Ra2B5O9I (Pnn2), interstitial O, in the growth that favours it most by r²SCAN with HSE06 band edges (remark: further charges may be stable) => ΔEf(q = 0) with the Fermi energy at the VBM 2.35 eV, ΔEf(q = -1) with the Fermi energy at the VBM 5.41 eV, ΔEf(q = -2) with the Fermi energy at the VBM 7.45 eV